First-principles data

r²SCAN run on AgAuY in No. 107 finished: nearest-neighbour Y–Ag distance = 2.96 Å, nearest-neighbour Y–Au distance = 3.01 Å
r²SCAN run on Ba2SrGa2Si2 in Immm finished: Ba 5p orbital occupancy per atom = 6.0, DOS-weighted average of E − EF over occupied Ba 5p states = -14.11 eV, Ga 4s orbital occupancy per atom = 1.2, DOS-weighted average of E − EF over occupied Ga 4s states = -6.91 eV, Ga 4p orbital occupancy per atom = 2.6, DOS-weighted average of E − EF over occupied Ga 4p states = -2.87 eV